Simulation summary

monoclinic Ba₄Pb₂Bi₅ (P2/m, No. 10) | WC | DOS within ~0.4 eV of E_F: 0.518 states/eV per atom